According to vdW-DF, RbNa2Bi(010) (Pmmn) (10.8 Å slab) has an EA of 2.03 eV.
At the HSE06 level, YTlSSe(11-20) (P63mc) (4.0 Å slab) shows an EA of 2.57 eV.
At the GAM level, K2MnHgCl6(110) (P-1) (10.8 Å slab) (remark: not the ground state) shows an EA of 4.22 eV.
According to r2SCAN, the (100) surface of Ga2Al3As3Sb2 (I-4m2) (4.2 Å film) has an EA of 3.77 eV.